Formula & Space group & System & Method & Remark & Result & experimental value \\
\hline
rhombohedral CdSnSb$_{2}$ & No. 160 & (11$\bar{2}$0)-oriented surface, 4.7 Å film & GGA-PBE & - & electron affinity 4.21 eV & - \\
B1 zirconium monocarbide & - & (001)-oriented surface, 14.0 Å film & SevenNet-0 (machine-learned potential) & - & surface energy 1.68 J/m² & ZrC (Fm-3m): mean surface energy 0.9 J/m² \\
monoclinic PdNiSi$_{2}$ & No. 11 & neutral interstitial Pd, 32-atom cell, from the pure elements & GGA-PBE & - & formation energy 0.28 eV & - \\
rhombohedral Zr$_{3}$C$_{2}$ & No. 167 & - & DFT-LDA & - & density of states within about 0.4 eV of the Fermi level 0.637 states/eV per atom & - \\
trigonal WSSe & No. 164 & two-dimensional crystal, 2 layers & optB88-vdW & - & ionization potential 4.75 eV & - \\
Fe2P-type Pt$_{2}$Ge & - & - & DFT-LDA & - & density of states within about 0.4 eV of the Fermi level 0.228 states/eV per atom & - \\
trigonal Al$_{3}$AsSb$_{2}$ & No. 156 & substitutional Si impurity at the Sb site (site 4 of 4), 6.25% Si & GGA-PBE & doubtful & net spin moment of the cell 0.349 μB; largest spin moment on one atom 0.042 μB & - \\
monoclinic MnZnS$_{2}$ & No. 8 & neutral Zn vacancy defect, 32-atom cell & AM05 & doubtful & net spin moment of the cell 0.268 μB; largest spin moment on one atom 4.294 μB & - \\
hexagonal indium monotelluride & No. 187 & neutral Cu interstitial, 32-atom cell & rev-vdW-DF2 & - & theoretical gap between filled and empty levels 0.000 eV & - \\
HfTaNb4N6 & Pm & neutral Ta-on-Nb antisite (site 1 of 4), 24-atom cell & GGA-PBEsol & - & density of states within about 0.4 eV of the Fermi level 0.276 states/eV per atom & - \\
TiTaAl4 & Amm2 & (010) surface, 7.9 Å film & r²SCAN & - & work function 4.38 eV & - \\
rhombohedral Si$_{5}$CGe$_{4}$ & No. 160 & (11$\bar{2}$0)-oriented surface, 5.6 Å film & MACE-MPA-0 (machine-learned potential) & - & surface energy 0.73 J/m² & - \\
monoclinic HfPt$_{2}$Se$_{2}$S$_{3}$Te & No. 8 & - & r2SCAN+D3(BJ) & - & energy of mixing from HfPt2Se5Te and HfPt2S5Te in the Cm structure -7.872 meV/atom & - \\
W2C & Pbcn & B substituting for C, 1 in 8 & GGA-PBEsol & - & lattice constant a 4.710 Å; lattice constant b 6.053 Å; lattice constant c 5.205 Å; mean distance from the doped site to its 6 nearest neighbours 2.134 Å; change in volume per atom 0.565 % & - \\
HfO2 & P42/nmc & neutral Hf vacancy, 24-atom cell & DFT-LDA & - & net spin moment of the cell 4 μB; largest spin moment on one atom 0.523 μB & - \\
trigonal Ga$_{4}$PAsSb$_{2}$ & No. 156 & neutral antisite Ga on the P sublattice, 32-atom cell, from the pure elements & GGA-PBEsol & - & formation energy 1.39 eV & - \\